B4 C4 Mg1 Pb1 in P2/m by PBE -> average DOS within approximately ±0.2 eV of the Fermi level 0.113 states/eV per atom
Ge1 Na6 S1 in P-6m2, at 4 GPa by PBEsol -> cell length a 4.854 Å, c 8.528 Å, density 2.316 g/cc, mean nearest-neighbour distance 2.796 Å, minimum first-shell distance around Na 2.762 Å, d_max from Na to its first coordination shell 3.179 Å
Mn1 Ni1 S2 in Fd-3m by LDA -> V/N 13.1 A^3/atom
Lu1 Mg2 O6 Ta1 in P4/mmm by r2SCAN -> enthalpy of formation -2.55 eV atom⁻¹
trigermanium tetranitride (Ge3N4) in I-43d by LDA -> V/N 11.2 A^3/atom
wurtzite BeO in P63mc, +2% uniaxial strain along [11-20] by PBE -> energy relative to the unstrained structure 3.045 meV atom⁻¹, uniaxial stress σ (positive in tension) 7.317 GPa
B3 N4 Sc1 in Imm2, on the lattice of AlB3N4 by GFN1-xTB (tight binding) -> computed band gap 0.63 eV
ordered Mg0.5Zn0.5Se in R-3m by PBEsol -> G_VRH 35.55 GPa, aggregate Young's modulus Y (VRH) 91.78 GPa, C11 124.7 GPa, C12 51.68 GPa, C13 43.03 GPa
Pb2ZrTiO6 in P4/mmm by PBEsol -> directionally averaged hole effective mass (harmonic mean) 0.431 m₀, G_VRH 89.31 GPa, aggregate Young's modulus Y (VRH) 229.7 GPa, C11 298.2 GPa, C12 136.2 GPa [experimental value: PbZr0.5Ti0.5O3 (alloy): shear modulus 30 GPa (ceramic, sample possibly porous)]
HfCl4 in P2/c by GLLB-SC -> computed band gap 6.36 eV
ordered In0.5Al0.5N in P3m1 by PBE (remark: doubtful) -> mean electronic dielectric constant ε_∞ 6.381, polarization-averaged long-wavelength refractive index 2.526
Ga4 N3 P1 in P-43m by r2SCAN -> enthalpy of formation -0.42 eV atom⁻¹
ordered In0.5Ga0.5S0.25Se0.75, sheet, +1.5% biaxial strain in its plane by PBEsol (remark: doubtful) -> electron affinity 4.42 eV
AlB2-type niobium diboride in P6/mmm, +1.5% uniaxial strain along [1-100] by SCAN -> V/N 9.4 A^3/atom
defect chalcopyrite cadmium aluminum sulfide in I-4, -1% biaxial strain in the (110) plane by rev-vdW-DF2 -> computed direct gap E_g,dir 2.786 eV [experimental value: unstrained CdAl2S4 (tetragonal, I-4): band gap 4.2 eV (approximate)]
ordered Ba0.5Sr0.5TiO3 in Fm-3m by LDA -> lowest Γ-point phonon frequency excluding acoustic modes (imaginary reported as negative) -73.34 cm-1